- pristine MgO(100) surface, top Mg atom (originally bonded to 5 O) carrying 2 Cl and 2 THF (the surface has 2 H on its O atoms), 1.41 nm² surface cell: r2SCAN+rVV10 (remark: a state may be metastable) Bader partial charge on the magnesium atom 1.73 e, sum of the Bader charges of the ligands -1.87 e, outward relaxation of the Mg atom 2.22 Å, shortest bond distance from the Mg atom to the surface 1.95 Å, N_b(Mg–surface), remaining 1
- polar orthorhombic (Pca21) HfO2 with Sc on 9.38% of the cation sites and V on 9.38% of the cation sites, stress-free, one quasi-random Hf26Sc3V3O64 cell, uniform polarization reversal through the tetragonal structure: DFT (PBEsol) (remark: not checked against measurements; the tetragonal structure is distorted) ferroelectric switching barrier 54.8 meV per formula unit, energy difference between the reversed and initial states at fixed dopant positions 1.4 meV per formula unit, spontaneous polarisation along c, taken as half the switched charge 45.9 μC cm⁻²
- dissociation of adsorbed Ti(C6H6)2 into adsorbed Ti(C6H6) and C6H6 on the Si-terminated (111) surface of C54 TiSi2 carrying 5.5 I atoms per nm², surface cell area 1.82 nm²: RPBE//rev-vdW-DF2 (remark: DFT didn't follow the whole path; it binds differently on the clean surface; the clean surface's value is doubtful) change in transition-state energy from the clean surface, with both energies relative to the gas -0.48 eV
- amorphous InGaZnO_x (In/Ga/Zn molar ratio 3/1/1), O atom (bonded to 2 In, 1 Ga and 1 Zn; 2.72 Å from the defect) at interstitial H (charge +1; as a hydroxyl; nearest metals Zn at 2.3 Å, In at 2.6 Å, In at 2.6 Å, In at 2.6 Å and In at 3.0 Å): DFT (r2SCAN) (remark: not checked against measurements; a learned potential made the glass; the structure isn't a minimum in HSE06; includes a lasting rearrangement of the glass; without the cell's charged background, about 0.2 eV higher per unit of positive charge; with the core hole its sign may differ) ΔE_B(O 1s, initial state) with respect to the pristine-film O average 0.35 eV, initial-state O 1s core-level binding energy shift relative to the same atom in the defect-free structure 0.14 eV
- the aqueous cleavage of the Ga-O bond of GaCl2(H2O)-OGa(OH)2(H2O) (a cluster model of Ga2O3) by OH⁻, 3 further explicit waters, etchant at 1 mol/L, hydrolysis: B3LYP-D4/C-PCM (remark: this method missed its lab check; the metal has fewer neighbors than in many solids, so may react far more easily than its film; the metal may hold too few waters; ωB97M-V's barriers on metals are below measured ones; forms with a further bridge, which can be much lower, were left out) Gibbs free energy increase at 25 °C between the two points that define the ωB97M-V barrier 33.2 kJ/mol
- TaSi2 [P6222], interstitial N, most stable site, N next to 2 Si and 1 Ta, N taken from N2 gas: RPBE on rescaled r2SCAN geometries (remark: not checked against measurements) solution energy without ZPE correction 2.15 eV, impurity solution energy after r2SCAN zero-point correction 2.19 eV
- thermal ALD of CuAl on Al/Cu-terminated η2-CuAl(001) (axes b < c < a) from [CuI]3, then Al(CH3)2Cl, then H2, doses: 10 Pa for 2 s then 100 Pa for 10 s then 100 Pa for 10 s, with 5 s purges: a mean-field microkinetic model on RPBE//rev-vdW-DF2 (worse than guessing on published processes) (remark: this model missed its lab check; growth may be false or begin too cold, as the functionals may put it too far downhill; growth from the precursor alone may be false; saturation is unsure, as dense layers rebuild the surface; no growth of CuAl) net per-cycle Al growth at 100 °C 0.00 atoms/nm², net per-cycle Cu growth at 100 °C 0.00 atoms/nm²
- Ga on B's site beside an adatom of H in free-standing monolayer h-BN: rev-vdW-DF2 (remark: depends on the cell's size; a lower bound, as the guest's own compounds aren't counted; not checked against measurements) formation energy when neutral (B-rich, with Ga from solid Ga and H from H2 gas) 4.63 eV, formation energy when neutral (N-rich, with Ga from solid Ga and H from H2 gas) 2.08 eV
- anatase TiO2 [No. 141], (N_O + Mg_Ti) complex, charge 0, spin 1/2, about Cs symmetry, nucleus: O with 1 N at 1.36 Å and 3 Ti at 2.06 to 2.60 Å, 1.36 Å from the atom with the most spin: hybrid DFT (HSE06) smallest-magnitude principal value of the ¹⁷O hyperfine tensor 17.2 MHz, intermediate-magnitude principal value of the ¹⁷O hyperfine tensor 22.6 MHz, oxygen-17 hyperfine interaction tensor eigenvalue farthest from zero -139 MHz, core-polarisation term of the isotropic ¹⁷O HFCC 44.5 MHz
- CH3NCH2 adsorbed on Al/Cu-terminated θ-CuAl2(101): rev-vdW-DF2 (remark: this method missed its lab check) adsorption energy (negative values indicate binding) -1.58 eV, formation energy referenced to gas-phase CH4, NH3 and H2 1.52 eV
- SiHCl3(a) → SiHCl2(a) + Cl(a) on Si-terminated Mo3Si(110) predosed to a coverage of 14.8 F atoms/nm², surface cell area 1.35 nm²: harmonic transition-state theory on RPBE//rev-vdW-DF2 (remark: the layer has a lower arrangement that the search missed; the barrier may be too high, as the path starts above the reactants' lowest state; the surface itself rearranges; counts from the reactant's rearranged layer; the top may be too high, as its layer is in a higher form than the reactant's; may include a further rebuilding of the surface; a lower path may have been missed) base-10 logarithm of the reaction probability per incident gas molecule at 300 °C, if not blocked by the layer -50.4
- MoCl5 on clean Ni(111), coverage 1.20 × 10¹⁴ cm⁻², molecular state: vdW-DF2 shortest interfacial Mo-Ni bond, adsorbate Mo to substrate Ni 2.47 Å
- 4H-SiC, Ba_C center, polytype 4H, C h-site, defect charge +2, spin 2S = 2: HSE06 (partly with r2SCAN force constants) + T-matrix (remark: not checked against measurements; the defect's scattering is probably a little low; a charged defect's resonance can depend on the cell's size; leaves out scattering by the defect's spin or reorientation; from a small supercell, whose images affect the defect strongly) frequency of the lowest phonon-scattering resonance, sharp or broad, determined from scattering phase shifts 2.7 THz
- clean Si(111)-2×2 with adatoms, band of the Si-Si stretch of SiH bonded to two Cl and Si (mixed with the symmetric Si-Cl stretch of Cl bonded to Si; motion of the slab's own bonds; one mode per cell) at the reacting site after the step SiH2Cl2(g) → SiHCl2* + H* (at an adatom and the nearest rest atom (bare Si and bare Si)), cell area 1.5 nm²: r2SCAN+rVV10 (remark: the product may have lower forms) mean length of the bonds involved in the stretch 2.342 Å, Cartesian spring constant between the bonded atoms along the internuclear axis 9.3 eV/Å²
- gaseous SeMe(SMe), name: (methanethiolato)(methyl)selenium: binary-encounter-Bethe (BEB) theory on Hartree-Fock orbitals with an ωB97M-V threshold (remark: this method missed its lab check) peak value of the total electron ionisation cross-section Q_ion 13.8 Å²
- SiCl(CH3)3 + SiHCl → CH3SiHClSiCl(CH3)CH3 (insertion, gas phase): CCSD(T)//ωB97X-D3(BJ) (remark: the same calculation in ωB97M-V missed its lab check on activation energies) 298 K activation enthalpy for the singlet channel measured from the separated-reactant asymptote 69.8 kJ/mol
- one H2 molecule on free-standing monolayer 1H-MoSe2 with O in place of one Se of the upper face, in its physisorption well on the upper side: r2SCAN+rVV10 height of its centre of mass above the sheet's mid-plane 3.86 Å, lateral dist. from CoM to defect center 0.10 Å, molecular tilt angle relative to the sheet normal 8 °, Bader net charge Q_mol on the molecule 0.00 e, shortest H(molecule)–O(sheet) distance 2.40 Å, r_HH of the molecule 0.746 Å
- polar orthorhombic (Pca21) ZrO2 with Sc on 3.12% of the cation sites and H on 1.56% of the anion sites, relaxed lattice parameters and positions (zero stress), one Zr31ScO63H SQS, no configurational averaging: r2SCAN+rVV10 mean static dielectric constant at fixed strain 24.7, ε_aa(0) at fixed strain, a being the long axis 21.1, b-axis static k value at fixed strain 26.3, static dielectric constant along the polar c axis at fixed strain 26.7
- corundum (Al2O3), (Si_Al + Ge_Al) complex, charge -1, spin 1/2, about C3 symmetry, nucleus: Ge with 3 O at 2.04 Å, part of the defect and with the most spin: PBEsol on HSE06 geometries (remark: this charge is never the stable one) e²qQ/h of ⁷³Ge 137 MHz, local spin population from Voronoi analysis 0.523 electrons
- uncovered (0001) face of cobalt, O atom (bonded to C) of intact adsorbed CO, at a coverage of 1.19/nm²: r2SCAN+rVV10 bonded O–C distance 1.18 Å, z − z(top heavy atom of the adsorbate-free surface) 2.6 Å
- near-interface H interstitial in Al2O3/Si(001), 0.0 Å into the amorphous Al2O3 from interface 2, the lower (001) face of Si against Al2O3, bonded to 1 Si at charge +1, bonded to 1 Si at charge -1: TASK (remark: one site in one model; a metastable level in HSE06; its rebonding leaves an atom further out short of a bond; the same calculation in HSE06 missed its lab check) Fermi energy relative to the Si VBM at which charge states +1 and 0 are equally stable 0.79 eV
- NiAl [No. 221], vacancy-mediated ruthenium diffusion, begun from Ru on an Al site and an Al vacancy, lowest pair configuration with Ru relocated to an Ni site: optB86b-vdW on r2SCAN geometries (remark: not checked against measurements; a lower, disordered structure isn't counted; an upper bound; activation energies built on it missed their lab check) migration energy for three-dimensional diffusion 2.04 eV, E_saddle,max (solute hops) − E_min (solute–vacancy pair) 1.13 eV
- amorphous indium-gallium oxide (1:5 In:Ga), O atom (bonded to 1 In and 2 Ga; 3.84 Å from the defect) at interstitial H (charge -1; as H on metal; nearest metals Ga at 1.5 Å, Ga at 2.3 Å, Ga at 2.9 Å, Ga at 3.3 Å and In at 3.4 Å): DFT (r2SCAN) (remark: not checked against measurements; a learned potential made the glass; usually not the lowest form at this charge; without the cell's charged background, about 0.2 eV higher per unit of positive charge; with the core hole its sign may differ) ΔE_B(O 1s, initial state) with respect to the pristine-film O average 0.29 eV, initial-state O 1s core-level binding energy shift relative to the same atom in the defect-free structure -0.08 eV
- surface reaction Al(CH3)3(a) → Al(CH3)2(a) + CH3(a) on Al-terminated Al3Ta(110) with F preadsorbed at 15.1 atoms nm⁻², surface cell area 1.4 nm²: r2SCAN+rVV10//rev-vdW-DF2 (remark: the same calculation in rev-vdW-DF2 missed its lab check on clean surfaces' barriers; the surface itself rearranges; the layer rearranges into a lower form than its reference; the layer has a lower arrangement that the search missed; counts from the reactant's rearranged layer; the top may be too high, as its layer is in a higher form than the reactant's; the search may have missed a lower arrangement of the layer; may include a further rebuilding of the surface; the path may rise further; only an estimate, as no saddle converged) activation barrier relative to the adsorbed reactant 0.70 eV